Calculated properties

With PBEsol on HSE06 geometries, we obtain for a substitutional Ru impurity at the Ti site (RuTi) in rutile titanium(IV) oxide (charge +3, spin 1/2, about Cs symmetry, nucleus: Ru with 6 O at 1.74 to 2.13 Å, part of the defect and with the most spin) (remark: not checked against measurements) an e²Qq/h for ¹⁰¹Ru of 263 MHz.